Calculated properties

Co2Ga3 (No. 164), [0001] axis strained uniaxially by +2%
functional: r2SCAN meta-GGA
calculated VBM–CBM gap: 0.0 eV

kesterite-type Cu2HgSnSe4
functional: GAM
calculated VBM–CBM gap: 0.0 eV
experiment: Cu2HgSnSe4 (stannite, I-42m): band gap = 0.17 eV (300 K, direct)

Ta2Mo5 (No. 12), using the V2Mo5 cell parameters
functional: HSE06 hybrid DFT
calculated VBM–CBM gap: 0.0 eV

C18H14O2Se2 (No. 2)
functional: DFT-LDA
calculated VBM–CBM gap: 0.6 eV

Cu3NiTe4 (No. 215)
functional: HSE06 hybrid DFT
calculated VBM–CBM gap: 0.0 eV

NiAg2CuIn2 (No. 156), -4.5% biaxial strain in (0001), no Poisson relaxation
functional: DFT-LDA
calculated VBM–CBM gap: 0.0 eV

SrSn3Ti4O12 (Amm2), -1.5% uniaxial strain along [010]
functional: M06-SX
calculated VBM–CBM gap: 2.8 eV

Cs2PbZn2S4 (No. 12), +0.8% equibiaxial strain in (001)
functional: revPBE0
calculated VBM–CBM gap: 3.1 eV

Na2O (Fd-3m)
functional: TASK
calculated VBM–CBM gap: 2.9 eV

C16H24Br4CuN2 (No. 5), using the C16H24Cl4CuN2 cell parameters
functional: rVV10
calculated VBM–CBM gap: 0.5 eV

Cd3S2Se (R3m)
functional: r2SCAN+SOC
calculated VBM–CBM gap: 1.1 eV

orthorhombic I (Cmce)
functional: GW (G0W0 from HSE06)
calculated VBM–CBM gap: 2.3 eV
experiment: band gap = 1.35 eV (electrical and photoconductivity measurements)

HfTa2Pt2S10 (No. 12)
functional: BEEF-vdW
calculated VBM–CBM gap: 0.0 eV

SrRhGaO6 (No. 149)
functional: DFT-LDA
calculated VBM–CBM gap: 0.0 eV

Cd5Be3S7Te (No. 8), [010] axis strained uniaxially by -1%
functional: r2SCAN meta-GGA
calculated VBM–CBM gap: 1.8 eV

Cu4I3Cl (No. 215), -0.5% equibiaxial strain in (001)
functional: r2SCAN meta-GGA
calculated VBM–CBM gap: 1.4 eV